Q: What does PBEsol give for B1 Sn3 Ti5 (P6$_{3}$/mcm, no. 193)?
A: The volume is 16.6 Å³ per atom.

Q: What does r²SCAN give for Al1 In1 Se2 (P4/mmm, no. 123)?
A: The volume is 22.9 Å³ per atom.

Q: What does BLYP give for Ba2 Pb1 Ru1 S6 (P4/mmm, no. 123)?
A: The volume is 28.4 Å³ per atom.

Task: estimate the r²SCAN result for Cd1 Pb5 S3 Te3 (P3m1, no. 156).
Answer: volume 29.4 Å³ per atom